a-InGaZnO (In:Ga:Zn = 4:1:1), O atom (bonded to 4 In; 3.92 Å from the defect) at an O vacancy with one H 3.7 Å away (charge -1; as H on metal; the missing O was bonded to 4 In; the metals nearest to the vacant site are Ga at 1.7 Å, In at 1.7 Å, In at 1.8 Å, In at 3.2 Å and Zn at 3.6 Å) by r2SCAN meta-GGA (remark: not checked against measurements; a learned potential made the glass; it may ionize in a larger cell; metals trap two of the electrons, and in HSE06 such forms are almost never as stable as charge +1; without the cell's charged background, about 0.2 eV higher per unit of positive charge; with the core hole its sign may differ) → ΔEB(O 1s, initial state) with respect to the pristine-film O average 0.25 eV, initial-state ΔBE(O 1s) vs. the same atom without the defect 0.17 eV
a-InGaZnO (In:Ga:Zn = 3:2:1), O atom (neighbours Ga at 1.87 Å (which has 5 O), In at 2.22 Å (6 O), In at 2.24 Å (5 O), In at 2.28 Å (5 O); 2.54 Å from the defect) at interstitial H (charge -1; as H on metal; nearest metals In at 1.8 Å, Ga at 2.4 Å, Ga at 2.9 Å, In at 2.9 Å and Zn at 3.0 Å) by r2SCAN meta-GGA (remark: not checked against measurements; a learned potential made the glass; usually not the lowest form at this charge; without the cell's charged background, about 0.2 eV higher per unit of positive charge; with the core hole its sign may differ) → ΔEB(O 1s, initial state) with respect to the pristine-film O average 0.30 eV, initial-state ΔBE(O 1s) vs. the same atom without the defect -0.34 eV
a-InGaZnO (In:Ga:Zn = 2:1:2), O atom (bonded to 1 In and 2 Zn; to 2 In and 1 Zn without the defect; 3.25 Å from the defect) at an O vacancy with one H 3.2 Å away (charge -1; as H on metal; the missing O was bonded to 1 In, 1 Ga and 2 Zn; the metals nearest to the vacant site are Ga at 1.5 Å, In at 1.9 Å, Zn at 2.2 Å, In at 3.0 Å and In at 3.6 Å) by r2SCAN meta-GGA (remark: not checked against measurements; a learned potential made the glass; metals trap two of the electrons, and in HSE06 such forms are almost never as stable as charge +1; without the cell's charged background, about 0.2 eV higher per unit of positive charge; with the core hole its sign may differ) → ΔEB(O 1s, initial state) with respect to the pristine-film O average -0.27 eV, initial-state ΔBE(O 1s) vs. the same atom without the defect -0.27 eV
Ga-Zn-O in the amorphous phase (Ga:Zn at. ratio 1:2), O atom (bonded to 1 Ga and 2 Zn; 3.15 Å from the defect) at an O vacancy holding one H (charge +1; as H on metal; the missing O was bonded to 1 Ga and 2 Zn; nearest metals Ga at 1.8 Å, Zn at 1.9 Å, Zn at 2.4 Å, Zn at 3.3 Å and Zn at 3.4 Å) by r2SCAN meta-GGA (remark: not checked against measurements; a learned potential made the glass; without the cell's charged background, about 0.2 eV higher per unit of positive charge; with the core hole its sign may differ) → ΔEB(O 1s, initial state) with respect to the pristine-film O average 0.43 eV, initial-state ΔBE(O 1s) vs. the same atom without the defect 0.33 eV
In-Zn-O in the amorphous phase (In:Zn at. ratio 5:1), O atom (bonded to 3 In and 1 Zn; to 4 In without the defect; 3.21 Å from the defect) at interstitial H (charge +1; as a hydroxyl; nearest metals In at 2.7 Å, Zn at 2.7 Å, In at 2.8 Å, In at 2.9 Å and In at 3.2 Å) by r2SCAN meta-GGA (remark: not checked against measurements; a learned potential made the glass; includes a lasting rearrangement of the glass; without the cell's charged background, about 0.2 eV higher per unit of positive charge; with the core hole its sign may differ) → ΔEB(O 1s, initial state) with respect to the pristine-film O average -0.56 eV, initial-state ΔBE(O 1s) vs. the same atom without the defect -0.36 eV
amorphous Ga-Zn oxide (Ga:Zn = 2:1), O atom (bonded to 1 Ga and 2 Zn; 3.63 Å from the defect) at an O vacancy holding one H (charge +1; as H on metal; the missing O was bonded to 2 Ga and 2 Zn; nearest metals Ga at 1.7 Å, Ga at 2.2 Å, Zn at 2.5 Å, Zn at 2.5 Å and Zn at 2.9 Å) by r2SCAN meta-GGA (remark: not checked against measurements; a learned potential made the glass; without the cell's charged background, about 0.2 eV higher per unit of positive charge; with the core hole its sign may differ) → ΔEB(O 1s, initial state) with respect to the pristine-film O average -0.12 eV, initial-state ΔBE(O 1s) vs. the same atom without the defect 0.27 eV
a-InGaZnO (In:Ga:Zn = 10:1:1), O atom (bonded to 3 In; to 4 In without the defect; 3.91 Å from the defect) at interstitial H (charge +1; as a hydroxyl; nearest metals In at 2.4 Å, In at 2.6 Å, In at 2.7 Å, In at 2.8 Å and In at 3.1 Å) by r2SCAN meta-GGA (remark: not checked against measurements; a learned potential made the glass; without the cell's charged background, about 0.2 eV higher per unit of positive charge; with the core hole its sign may differ) → ΔEB(O 1s, initial state) with respect to the pristine-film O average 0.05 eV, initial-state ΔBE(O 1s) vs. the same atom without the defect -0.08 eV
a-Ga2O3, O atom (bonded to 3 Ga; 3.18 Å from the defect) at interstitial H (charge -1; as H on metal; nearest metals Ga at 1.6 Å, Ga at 2.5 Å, Ga at 3.0 Å, Ga at 3.2 Å and Ga at 3.3 Å) by r2SCAN meta-GGA (remark: not checked against measurements; a learned potential made the glass; usually not the lowest form at this charge; includes a lasting rearrangement of the glass; without the cell's charged background, about 0.2 eV higher per unit of positive charge; with the core hole its sign may differ) → ΔEB(O 1s, initial state) with respect to the pristine-film O average -0.30 eV, initial-state ΔBE(O 1s) vs. the same atom without the defect -0.41 eV
amorphous In-Ga-Zn oxide (In:Ga:Zn = 2:1:3), O atom (bonded to 2 In, 1 Ga and 1 Zn; 2.73 Å from the defect) at an O vacancy holding one H (charge +1; as H on metal; the missing O was bonded to 4 In; nearest metals In at 2.1 Å, In at 2.2 Å, In at 2.4 Å, In at 2.7 Å and Zn at 3.0 Å) by r2SCAN meta-GGA (remark: not checked against measurements; a learned potential made the glass; without the cell's charged background, about 0.2 eV higher per unit of positive charge; with the core hole its sign may differ) → ΔEB(O 1s, initial state) with respect to the pristine-film O average -0.09 eV, initial-state ΔBE(O 1s) vs. the same atom without the defect 0.04 eV
In-Ga-O in the amorphous phase (In:Ga at. ratio 1:2), O atom (neighbours Ga at 1.86 Å (which has 5 O), Ga at 1.90 Å (5 O), In at 2.09 Å (5 O)), no defects, quench #8 by r2SCAN meta-GGA (remark: not checked against measurements; a learned potential made the glass) → ΔEB(O 1s, initial state) with respect to the pristine-film O average -0.46 eV
amorphous Ga-Zn oxide (Ga:Zn = 5:1), O atom (bonded to 3 Ga; 3.75 Å from the defect) at an O vacancy holding one H (charge -1; as H on metal; the missing O was bonded to 2 Ga and 1 Zn; nearest metals Ga at 1.4 Å, Ga at 1.8 Å, Zn at 2.8 Å, Ga at 3.2 Å and Ga at 3.3 Å) by r2SCAN meta-GGA (remark: not checked against measurements; a learned potential made the glass; metals trap two of the electrons; without the cell's charged background, about 0.2 eV higher per unit of positive charge; with the core hole its sign may differ) → ΔEB(O 1s, initial state) with respect to the pristine-film O average 0.31 eV, initial-state ΔBE(O 1s) vs. the same atom without the defect -0.13 eV
a-InGaZnO4 obtained at a quenching rate of 3 K ps⁻¹, O atom (bonded to 2 In and 1 Zn; to 2 In and 2 Zn without the defect; 1.69 Å from the defect) at an O vacancy (charge +2; the missing O was bonded to 2 In and 2 Zn; nearest metals Zn at 2.1 Å, In at 2.2 Å, In at 2.3 Å, Zn at 2.5 Å and Ga at 2.7 Å) by r2SCAN meta-GGA (remark: not checked against measurements; a learned potential made the glass; includes a lasting rearrangement of the glass; without the cell's charged background, about 0.2 eV higher per unit of positive charge; with the core hole its sign may differ) → ΔEB(O 1s, initial state) with respect to the pristine-film O average -0.48 eV, initial-state ΔBE(O 1s) vs. the same atom without the defect -0.40 eV
In-Zn-O in the amorphous phase (In:Zn at. ratio 2:1), O atom (bonded to 2 In and 2 Zn; 2.89 Å from the defect) at interstitial H (charge -1; as a hydroxyl; nearest metals Zn at 2.1 Å, Zn at 2.4 Å, In at 2.7 Å, In at 2.8 Å and In at 2.9 Å) by r2SCAN meta-GGA (remark: not checked against measurements; a learned potential made the glass; it may ionize in a larger cell; metals trap two of the electrons, and in HSE06 such forms are almost never as stable as charge +1; without the cell's charged background, about 0.2 eV higher per unit of positive charge; with the core hole its sign may differ) → ΔEB(O 1s, initial state) with respect to the pristine-film O average 0.05 eV, initial-state ΔBE(O 1s) vs. the same atom without the defect -0.01 eV
a-InGaZnO (In:Ga:Zn = 5:1:6), O atom (bonded to 2 In and 1 Zn; 3.21 Å from the defect) at an O vacancy (charge 0; the missing O was bonded to 4 Zn; nearest metals Zn at 1.5 Å, Zn at 1.6 Å, Zn at 1.7 Å, Zn at 2.9 Å and Zn at 3.2 Å) by r2SCAN meta-GGA (remark: not checked against measurements; a learned potential made the glass; with the core hole its sign may differ) → ΔEB(O 1s, initial state) with respect to the pristine-film O average -0.51 eV, initial-state ΔBE(O 1s) vs. the same atom without the defect 0.09 eV
amorphous Ga-Zn oxide (Ga:Zn = 1:1), O atom (bonded to 3 Ga; 2.76 Å from the defect) at interstitial H (charge +1; as a hydroxyl; nearest metals Zn at 2.4 Å, Ga at 2.4 Å, Zn at 2.4 Å, Ga at 2.6 Å and Zn at 3.0 Å) by r2SCAN meta-GGA (remark: not checked against measurements; a learned potential made the glass; without the cell's charged background, about 0.2 eV higher per unit of positive charge; with the core hole its sign may differ) → ΔEB(O 1s, initial state) with respect to the pristine-film O average 0.79 eV, initial-state ΔBE(O 1s) vs. the same atom without the defect 0.13 eV
a-InGaZnO (In:Ga:Zn = 1:2:1), O atom (of a hydroxyl; neighbours Ga at 1.90 Å (which has 4 O), Ga at 1.95 Å (5 O); H at 0.967 Å; 0.97 Å from the defect) at interstitial H (charge +1; as a hydroxyl; nearest metals Ga at 2.4 Å, Ga at 2.5 Å, Zn at 2.9 Å, In at 3.1 Å and Ga at 3.2 Å) by r2SCAN meta-GGA (remark: not checked against measurements; a learned potential made the glass; without the cell's charged background, about 0.2 eV higher per unit of positive charge; with the core hole its sign may differ) → ΔEB(O 1s, initial state) with respect to the pristine-film O average 1.29 eV, initial-state ΔBE(O 1s) vs. the same atom without the defect 1.42 eV
Ga-Zn-O in the amorphous phase (Ga:Zn at. ratio 1:5), O atom (bonded to 1 Ga and 3 Zn; 3.21 Å from the defect) at an O vacancy holding one H (charge +1; as H on metal; the missing O was bonded to 1 Ga and 3 Zn; nearest metals Zn at 1.9 Å, Ga at 2.0 Å, Zn at 2.0 Å, Zn at 2.4 Å and Zn at 3.1 Å) by r2SCAN meta-GGA (remark: not checked against measurements; a learned potential made the glass; without the cell's charged background, about 0.2 eV higher per unit of positive charge; with the core hole its sign may differ) → ΔEB(O 1s, initial state) with respect to the pristine-film O average -0.21 eV, initial-state ΔBE(O 1s) vs. the same atom without the defect -0.67 eV
amorphous In-Zn oxide (In:Zn = 1:1), O atom (bonded to 2 In and 2 Zn; 3.61 Å from the defect) at interstitial H (charge +1; as a hydroxyl; nearest metals In at 2.6 Å, Zn at 2.6 Å, In at 2.6 Å, In at 2.7 Å and In at 3.2 Å) by r2SCAN meta-GGA (remark: not checked against measurements; a learned potential made the glass; without the cell's charged background, about 0.2 eV higher per unit of positive charge; with the core hole its sign may differ) → ΔEB(O 1s, initial state) with respect to the pristine-film O average -0.14 eV, initial-state ΔBE(O 1s) vs. the same atom without the defect 0.41 eV
In-Ga-O in the amorphous phase (In:Ga at. ratio 1:5), O atom (bonded to 2 In and 1 Ga; 3.55 Å from the defect) at interstitial H (charge +1; as a hydroxyl; nearest metals Ga at 2.4 Å, In at 2.6 Å, Ga at 2.7 Å, Ga at 2.9 Å and Ga at 3.0 Å) by r2SCAN meta-GGA (remark: not checked against measurements; a learned potential made the glass; without the cell's charged background, about 0.2 eV higher per unit of positive charge; with the core hole its sign may differ) → ΔEB(O 1s, initial state) with respect to the pristine-film O average 0.13 eV, initial-state ΔBE(O 1s) vs. the same atom without the defect 0.07 eV
a-InGaZnO (In:Ga:Zn = 1:4:1), O atom (bonded to 3 Ga; to 3 Ga and 1 Zn without the defect; 3.07 Å from the defect) at an O vacancy (charge +2; the missing O was bonded to 1 In, 1 Ga and 1 Zn; nearest metals Ga at 2.0 Å, Zn at 2.3 Å, In at 2.8 Å, Ga at 3.1 Å and Zn at 3.1 Å) by r2SCAN meta-GGA (remark: not checked against measurements; a learned potential made the glass; includes a lasting rearrangement of the glass; without the cell's charged background, about 0.2 eV higher per unit of positive charge; with the core hole its sign may differ) → ΔEB(O 1s, initial state) with respect to the pristine-film O average 0.08 eV, initial-state ΔBE(O 1s) vs. the same atom without the defect 0.24 eV
amorphous In-Ga oxide (In:Ga = 1:1), O atom (bonded to 1 In and 2 Ga; 2.04 Å from the defect) at an O vacancy (charge +2; the missing O was bonded to 2 In and 1 Ga; nearest metals In at 2.1 Å, In at 2.7 Å, Ga at 3.0 Å, Ga at 3.0 Å and Ga at 3.2 Å) by r2SCAN meta-GGA (remark: not checked against measurements; a learned potential made the glass; includes a lasting rearrangement of the glass; without the cell's charged background, about 0.2 eV higher per unit of positive charge; with the core hole its sign may differ) → ΔEB(O 1s, initial state) with respect to the pristine-film O average -0.28 eV, initial-state ΔBE(O 1s) vs. the same atom without the defect -0.08 eV
In-Zn-O in the amorphous phase (In:Zn at. ratio 1:3), O atom (bonded to 1 In and 3 Zn; 3.51 Å from the defect) at interstitial H (charge +1; as a hydroxyl; nearest metals Zn at 2.4 Å, Zn at 2.4 Å, Zn at 2.6 Å, Zn at 2.6 Å and In at 2.6 Å) by r2SCAN meta-GGA (remark: not checked against measurements; a learned potential made the glass; without the cell's charged background, about 0.2 eV higher per unit of positive charge; with the core hole its sign may differ) → ΔEB(O 1s, initial state) with respect to the pristine-film O average 0.65 eV, initial-state ΔBE(O 1s) vs. the same atom without the defect 0.32 eV
amorphous In2O3, O atom (bonded to 3 In; to 4 In without the defect; 2.39 Å from the defect) at an O vacancy (charge +2; the missing O was bonded to 4 In; nearest metals In at 2.1 Å, In at 2.1 Å, In at 2.6 Å, In at 3.0 Å and In at 3.5 Å) by r2SCAN meta-GGA (remark: not checked against measurements; a learned potential made the glass; without the cell's charged background, about 0.2 eV higher per unit of positive charge; with the core hole its sign may differ) → ΔEB(O 1s, initial state) with respect to the pristine-film O average 0.20 eV, initial-state ΔBE(O 1s) vs. the same atom without the defect 0.12 eV
a-InGaZnO (In:Ga:Zn = 2:3:1), O atom (bonded to 3 In; 2.86 Å from the defect) at an O vacancy holding one H (charge +1; as H on metal; the missing O was bonded to 2 In, 1 Ga and 1 Zn; nearest metals Ga at 2.1 Å, In at 2.2 Å, Zn at 2.3 Å, In at 2.9 Å and Ga at 3.5 Å) by r2SCAN meta-GGA (remark: not checked against measurements; a learned potential made the glass; without the cell's charged background, about 0.2 eV higher per unit of positive charge; with the core hole its sign may differ) → ΔEB(O 1s, initial state) with respect to the pristine-film O average -0.31 eV, initial-state ΔBE(O 1s) vs. the same atom without the defect 0.13 eV
In-Zn-O in the amorphous phase (In:Zn at. ratio 1:5), O atom (bonded to 1 In and 3 Zn; 3.14 Å from the defect) at an O vacancy holding two H (charge 0; as two H on metals; the missing O was bonded to 4 Zn; nearest metals Zn at 1.9 Å, Zn at 1.9 Å, Zn at 2.3 Å, Zn at 2.4 Å and Zn at 3.1 Å) by r2SCAN meta-GGA (remark: not checked against measurements; a learned potential made the glass; with the core hole its sign may differ) → ΔEB(O 1s, initial state) with respect to the pristine-film O average 0.13 eV, initial-state ΔBE(O 1s) vs. the same atom without the defect -0.08 eV
a-InGaZnO (In:Ga:Zn = 2:1:1), O atom (bonded to 1 In and 2 Ga; 3.99 Å from the defect) at an O vacancy (charge +2; the missing O was bonded to 1 In, 2 Ga and 1 Zn; nearest metals In at 1.9 Å, Ga at 2.2 Å, Zn at 2.2 Å, Ga at 2.3 Å and Zn at 2.9 Å) by r2SCAN meta-GGA (remark: not checked against measurements; a learned potential made the glass; without the cell's charged background, about 0.2 eV higher per unit of positive charge; with the core hole its sign may differ) → ΔEB(O 1s, initial state) with respect to the pristine-film O average 0.36 eV, initial-state ΔBE(O 1s) vs. the same atom without the defect 0.61 eV
a-InGaZnO (In:Ga:Zn = 4:2:3), O atom (neighbours In at 2.04 Å (which has 5 O), In at 2.07 Å (5 O), In at 2.13 Å (5 O); 3.8 Å from the defect) at an O vacancy with one H 2.2 Å away (charge -1; as H on metal; the missing O was bonded to 1 In, 1 Ga and 2 Zn; the metals nearest to the vacant site are Zn at 1.4 Å, Ga at 1.5 Å, Zn at 2.0 Å, In at 2.4 Å and Zn at 3.4 Å) by r2SCAN meta-GGA (remark: not checked against measurements; a learned potential made the glass; it may ionize in a larger cell; metals trap two of the electrons, and in HSE06 such forms are almost never as stable as charge +1; without the cell's charged background, about 0.2 eV higher per unit of positive charge; with the core hole its sign may differ) → ΔEB(O 1s, initial state) with respect to the pristine-film O average -0.16 eV, initial-state ΔBE(O 1s) vs. the same atom without the defect -0.49 eV
a-InGaZnO (In:Ga:Zn = 1:1:2), O atom (bonded to 1 In, 1 Ga and 2 Zn; 3.81 Å from the defect) at interstitial H (charge -1; as a hydroxyl; nearest metals Zn at 2.4 Å, Zn at 2.5 Å, Zn at 2.6 Å, Zn at 2.7 Å and In at 2.8 Å) by r2SCAN meta-GGA (remark: not checked against measurements; a learned potential made the glass; it may ionize in a larger cell; metals trap two of the electrons, and in HSE06 such forms are almost never as stable as charge +1; without the cell's charged background, about 0.2 eV higher per unit of positive charge; with the core hole its sign may differ) → ΔEB(O 1s, initial state) with respect to the pristine-film O average 0.79 eV, initial-state ΔBE(O 1s) vs. the same atom without the defect 0.07 eV
amorphous In-Ga-Zn oxide (In:Ga:Zn = 1:3:6), O atom (bonded to 2 Ga and 2 Zn; 3.42 Å from the defect) at interstitial H (charge +1; as a hydroxyl; nearest metals Zn at 2.3 Å, Ga at 2.5 Å, Ga at 2.6 Å, Zn at 2.7 Å and Ga at 3.1 Å) by r2SCAN meta-GGA (remark: not checked against measurements; a learned potential made the glass; without the cell's charged background, about 0.2 eV higher per unit of positive charge; with the core hole its sign may differ) → ΔEB(O 1s, initial state) with respect to the pristine-film O average 1.17 eV, initial-state ΔBE(O 1s) vs. the same atom without the defect 0.52 eV